DFT results

When a C atom (in a molecule with no bond to the surface; bonded to 3 H and Si; one of 3 alike) of intact adsorbed SiMe3(OH) on α-cristobalite SiO₂(101) slab with single (Q3) silanols at a coverage of 4.9 nm⁻² (coverage = 0.61/nm2) is calculated with PBEsol ΔSCF on r2SCAN+rVV10 geometries (remark: not checked against measurements), the core-level C 1s binding-energy shift (relative to C bonded to 3 H and Si in gaseous SiMe3(OH)) is 0.07 eV.